DFT results

Task: estimate the r2SCAN result for PdV3O9 (No. 15).
Answer: shear modulus 21.3 GPa, Young's modulus 53.2 GPa, Poisson ratio 0.25, density 3.35 g/cm³, hydrostatic bulk modulus 33.5 GPa and universal anisotropy index 1.2

Q: What does r2SCAN give for Fe5Co3 (No. 47)?
A: The shear modulus is 116 GPa, the Young's modulus is 291 GPa, the Poisson ratio is 0.26, the density is 8.29 g/cm³, the hydrostatic bulk modulus is 200 GPa and the universal anisotropy index is 0.42.

Q: What does r2SCAN give for Y4Al3 (P6/mmm)?
A: The shear modulus is 42.4 GPa, the Young's modulus is 104 GPa, the Poisson ratio is 0.22, the density is 4.23 g/cm³, the hydrostatic bulk modulus is 62.4 GPa and the universal anisotropy index is 0.03.

Task: estimate the r2SCAN result for Sr2Mg2Zn15 (No. 166).
Answer: shear modulus 41.1 GPa, Young's modulus 102 GPa, Poisson ratio 0.24, density 6.14 g/cm³, hydrostatic bulk modulus 66.1 GPa and universal anisotropy index 0.10